Simulation summary

Task: estimate the vdW-DF result for a neutral tellurium-on-selenium antisite in ordered GaTe<sub>0.75</sub>Se<sub>0.25</sub> (P3m1) (32 atoms per supercell, pure elements as reference) (remark: doubtful: it includes the strain energy of another functional's geometry).
Answer: defect formation energy 0.62 eV

Q: What does PBEsol give for carbon replacing nitrogen (next to 4 Sc and 2 Y) in Y<sub>2</sub>Sc<sub>3</sub>N<sub>5</sub> (Immm) (1 of 15 replaced)?
A: The calculated gap between filled and empty levels is 0.000 eV.

Q: What does PBE+D3(BJ) give for a nanosheet of NbMoS<sub>4</sub> (C2/m) (2 ML)?
A: The calculated band gap is 0.00 eV.

Q: What does PBE give for ordered Al<sub>0.5</sub>Ga<sub>0.5</sub>Sb (P-4m2)?
A: The shear modulus (Hill average) is 29.04 GPa, the Young's modulus (Hill average) is 72.36 GPa, the energy of mixing from GaSb and AlSb in the F-43m structure is 3.686 meV/atom, the Poisson's ratio (Hill average) is 0.246, the longitudinal speed of sound in a polycrystal is 4.287 km/s and the transverse speed of sound in a polycrystal is 2.489 km/s.

Task: estimate the LDA result for nitrogen replacing carbon (site 6 of 6) in GeSi<sub>5</sub>C<sub>6</sub> (P3m1) (1 of 24 replaced) (remark: doubtful).
Answer: net spin moment of the cell 0.000 μB and largest spin moment on one atom 0.000 μB

Task: estimate the SCAN result for iodine incorporated on the sulfur sublattice (site 1 of 2) in trigonal Cd₃SSeTe (P3m1, no. 156) (25% I).
Answer: calculated gap between filled and empty levels 0.000 eV

Q: What does PBE give for Zn<sub>4</sub>SO<sub>3</sub> (P-43m)?
A: The bulk modulus is 108 GPa.

Q: What does r²SCAN give for oxygen replacing nitrogen (site 3 of 4) in Ti<sub>4</sub>VCN<sub>4</sub> (R3m) (25% O-doped)?
A: The density of states within about 0.4 eV of the Fermi level is 0.443 states/eV per atom, the spin polarisation near the Fermi level is 27.35 %, the net spin moment of the cell is 1.917 μB and the largest spin moment on one atom is 1.984 μB.